First-principles data

Formula, Space group, System, Method, Remark, Result
MoWTe4, P2_1/m, -, PBE, -, density of states N(E) averaged over approximately EF ± 0.4 eV 0.333 states/eV per atom
SiSeS, -, sheet, r2SCAN, -, electron affinity 3.09 eV
antifluorite Mg2Si(110) slab, -, slab thickness = 6.7 Å, r2SCAN+D3(BJ), doubtful: it includes the strain energy of another functional's geometry, E_surf 1.12 J m⁻²
Si12C10SnGe, Amm2, -, SCAN, doubtful: it includes the strain energy of another functional's geometry, energy relative to the composition-weighted average of Si6C5Ge and Si6C5Sn in their Pmm2 forms 3.349 meV atom⁻¹